Simulation summary

- amorphous oxide of In and Zn in the atomic ratio 2:1, O atom (bonded to 3 In and 1 Zn; 2.93 Å from the defect) at interstitial H (charge -1; as H on metal; nearest metals Zn at 1.9 Å, In at 2.0 Å, Zn at 2.1 Å, Zn at 2.8 Å and In at 3.3 Å): DFT-r2SCAN (remark: such values missed their lab check; a learned potential made the glass; usually not the lowest form at this charge) ¹⁷O NMR quadrupolar coupling parameter C_Q -2.16 MHz, asymmetry parameter of the nuclear quadrupole interaction 0.76
- wurtzite zinc monoxide [P63mc], Ru substituting for Zn (RuZn), charge 0, spin 2, about Cs symmetry, nucleus: O with 4 Zn at 1.96 to 1.98 Å, 5.0 Å from the atom with the most spin, mean of 4 alike: r2SCAN on HSE06 geometries (remark: the sign means little, as η is near 1) ¹⁷O nuclear quadrupole coupling e²Qq/h 0.27 MHz